{"formula": "Co2Fe4Mn3Ni(110) surface", "sg": "Pmmm, no. 47", "case": "film thickness 6.0 Å", "xc": "DFT (PBEsol)", "remark": "doubtful", "work function [eV]": 5.11}
{"formula": "BaCaGaIr(11-20) surface", "sg": "R3m, no. 160", "case": "film thickness 8.6 Å", "xc": "DFT (r2SCAN)", "work function [eV]": 2.72}
{"formula": "AlCu4Sc5", "case": "(101) thin film, ~13 Å thick ({510} of the parent cubic lattice), outermost Cu replaced by Pd", "xc": "GAM", "remark": "doubtful", "work function [eV]": 3.63}
{"formula": "GeNbRu(11-20) surface", "sg": "P-6m2, no. 187", "case": "film thickness 8.5 Å", "xc": "DFT (PBEsol)", "work function [eV]": 4.48}
{"formula": "MnNi9Pt2", "case": "(0001) thin film, ~12 Å thick ({111} of the parent cubic lattice), outermost Ni replaced by Co", "xc": "HISS", "work function [eV]": 4.87}
{"formula": "Al12Si(001) surface", "sg": "Im-3, no. 204", "case": "film thickness 11.4 Å", "xc": "DFT (LDA)", "work function [eV]": 4.11}
{"formula": "AlCuNbNi(110) surface", "sg": "F-43m, no. 216", "case": "film thickness 4.2 Å", "xc": "HSE12", "work function [eV]": 4.23}
{"formula": "Cu2Mg4Y3(100) surface", "sg": "C2/m, no. 12", "case": "film thickness 7.7 Å", "xc": "MS1", "work function [eV]": 3.48}
{"formula": "Ca2RuSi2(010) surface", "sg": "C2/m, no. 12", "case": "film thickness 8.5 Å", "xc": "DFT (PBEsol)", "work function [eV]": 3.46}
{"formula": "Co2Ni5Pd2", "case": "(100) thin film, slab thickness of about 10 Å, indexed in the ordered cell, Co atoms nearest the surface replaced with Mn", "xc": "DFT (r2SCAN)", "work function [eV]": 3.97}
{"formula": "HfMgPt2Sr(100) surface", "sg": "I-4m2, no. 119", "case": "film thickness 4.3 Å", "xc": "TM", "work function [eV]": 3.09}
{"formula": "Au2BiMg(110) surface", "sg": "P4/mmm, no. 123", "case": "film thickness 12.1 Å", "xc": "hybrid DFT (HSE06)", "work function [eV]": 4.19}